Simulation summary

crystal  space group  system  method  ionisation energy [eV]
Rb$_2$Te$_5$  C2/m, monoclinic  (110) surface, 13.5 Å thick  sX-LDA  4.0